Simulation summary

1. MgAl2Se4 (space group I-4), neutral Al interstitial, 35-atom cell: DD-r2SCANH computed HOMO-LUMO energy gap ΔEHL 1.309 eV, total spin magnetic moment of the cell 1 μ_B, largest single-site spin moment (m_max) 0.193 μ_B